Formula, Theory, Remark, Log10 of the rate per molecule in s⁻¹ under 100 Pa of the co-reactant (200 °C), Log10 of the rate per molecule in s⁻¹ under 100 Pa of the co-reactant (300 °C), Log10 of the rate per molecule in s⁻¹ under 100 Pa of the co-reactant (400 °C)
gas-phase reaction GeCl4 + H2O → GeCl3(OH) + HCl, transition-state theory on PBE0-D3(BJ), not checked against measurements; the barrier from the reactants' complex may be much higher, -6.5, -4.8, -3.6